Computed values

Q: What does r²SCAN+rVV10 give for Sb1 Sc1 Sn1 Te4 (space group R3m) (uniaxially strained by -1% along [0001])?
A: The minimum optical phonon frequency ω<sub>min</sub> at the Γ point (imaginary modes negative) is 34.25 cm-1.

Q: What does DFT-PBEsol give for TaTiSn2C4 (space group P3m1)?
A: The minimum optical phonon frequency ω<sub>min</sub> at the Γ point (imaginary modes negative) is 49.00 cm-1.

Q: What does PET-MAD-S 1.6 (machine-learned potential) give for As1 Ga5 P2 Sb2 (space group I-4m2) (same cell size and shape as In<sub>5</sub>P<sub>2</sub>AsSb<sub>2</sub>)?
A: The minimum optical phonon frequency ω<sub>min</sub> at the Γ point (imaginary modes negative) is 50.67 cm-1.

Task: estimate the PET-MAD-S 1.6+D3(BJ) (machine-learned potential) result for Cd3 Se1 Te5 Zn3 (space group P3m1) (ε = +3% along [0001], all other strain components zero).
Answer: minimum optical phonon frequency ω<sub>min</sub> at the Γ point (imaginary modes negative) 21.64 cm-1

Q: What does DFT-r2SCAN give for RbAgZnS2 (space group C2/c)?
A: The minimum optical phonon frequency ω<sub>min</sub> at the Γ point (imaginary modes negative) is 33.39 cm-1, the average high-frequency dielectric constant is 5.173 and the orientationally averaged refractive index in the long-wavelength limit is 2.275.

Q: What does DFT-HSE06 give for B2 rhodium aluminide (ε = +2% along [110], all other strain components zero)?
A: The minimum optical phonon frequency ω<sub>min</sub> at the Γ point (imaginary modes negative) is 256.5 cm-1.

Q: What does SevenNet-l3i5 (machine-learned potential) give for Fe1 Ta2 (space group P-3m1) (under 2.5 GPa)?
A: The minimum optical phonon frequency ω<sub>min</sub> at the Γ point (imaginary modes negative) is 20.24 cm-1.

Task: estimate the PET-OMat-S (machine-learned potential) result for Mn1 Pt5 (space group Cmmm).
Answer: minimum optical phonon frequency ω<sub>min</sub> at the Γ point (imaginary modes negative) 88.65 cm-1

Task: estimate the PET-OMAD-S (machine-learned potential) result for Al2 As2 Sr1 (space group P6<sub>3</sub>/mmc).
Answer: minimum optical phonon frequency ω<sub>min</sub> at the Γ point (imaginary modes negative) 48.16 cm-1

Q: What does optB88-vdW give for NiAs-type IrSn (space group P6<sub>3</sub>/mmc) (biaxially strained by +1% in the (11-20) plane)?
A: The minimum optical phonon frequency ω<sub>min</sub> at the Γ point (imaginary modes negative) is 91.31 cm-1.

Q: What does DFT-PBEsol give for MgAgCl3 (space group R-3) (+4.5% biaxial strain in the (0001) plane, other dimensions held)?
A: The minimum optical phonon frequency ω<sub>min</sub> at the Γ point (imaginary modes negative) is 31.12 cm-1, the average high-frequency dielectric constant is 3.394 and the orientationally averaged refractive index in the long-wavelength limit is 1.842.

Task: estimate the HISS result for Ag2 Ba1 In2 Mg1 (space group P-3m1).
Answer: minimum optical phonon frequency ω<sub>min</sub> at the Γ point (imaginary modes negative) 46.77 cm-1